First-principles data

| Crystal | System | Method | Remark | Log10 of the rate constant of crossing the barrier in s⁻¹ (25 °C) | Log10 of the rate constant of crossing the barrier in s⁻¹ (250 °C) | Log10 of the rate constant of crossing the barrier in s⁻¹ (600 °C) |
|---|---|---|---|---|---|---|
| Ge(100)(2×1) with two H atoms per dimer (one on each Ge) | etch step (*Ge)2GeI2 → the surface without it + GeI2(g) (GeI2 leaving; once the site has reacted with 1 HI), periodic slab with a lateral area of 1.28 nm² | transition-state theory on r2SCAN+rVV10 | this method missed its lab check on barriers; the products lie above the transition state; the saddle may be that of another motion | -15.0 | -2.5 | 4.2 |